Simulation summary

MgTa3Ru4 (Pmmm), (011) surface by r2SCAN meta-GGA => surface energy σ 2.57 J/m²
M'-YTaO$_{4}$(010) slab by r2SCAN meta-GGA => surface energy σ 0.81 J/m²
In1 Ti2 Zn1(111) slab (P4/mmm) by GGA-PBEsol => surface energy σ 1.65 J/m²
Co4 Fe5 Ge1(11$\bar{2}$0) slab (R$\bar{3}$m) by r2SCAN meta-GGA => surface energy σ 2.44 J/m²
O1 Ti6(11$\bar{2}$4) slab (P$\bar{3}$1c) by r2SCAN meta-GGA => surface energy σ 2.31 J/m²
In2 Nd1 Rh1(112) slab (Cmcm) by r2SCAN meta-GGA => surface energy σ 1.01 J/m²
cubic antiperovskite Na$_{3}$OCl(210) slab by r2SCAN meta-GGA => surface energy σ 0.59 J/m²
Hf4CN3 (R-3m), (01-15) surface by r2SCAN meta-GGA => surface energy σ 1.99 J/m²
LaWN3 (R3c), (10-14) surface by r2SCAN meta-GGA => surface energy σ 1.53 J/m²
Ba2CaB6O12 (R-3), (10-11) surface by r2SCAN meta-GGA => surface energy σ 0.53 J/m²
hexagonal Mg$_{3}$BN$_{3}$(21$\bar{3}$0) slab by r2SCAN meta-GGA => surface energy σ 1.23 J/m²
F7 Gd1 Zr1(001) slab (P2$_{1}$) by r2SCAN+rVV10 => surface energy σ 0.37 J/m²
Ir3 Y5(10$\bar{1}$2) slab (P6$_{3}$/mcm) by r2SCAN meta-GGA => surface energy σ 1.01 J/m²
Al1 Co1 Si1(101) slab (Pnma), spin-restricted by r2SCAN meta-GGA => surface energy σ 1.51 J/m²
Sc2 Tb1(10$\bar{1}$1) slab (R$\bar{3}$m) by r2SCAN meta-GGA => surface energy σ 1.11 J/m²
MgAl10O16 (R3m), (10-14) surface by r2SCAN+rVV10 (remark: may be polar) => surface energy σ 2.08 J/m²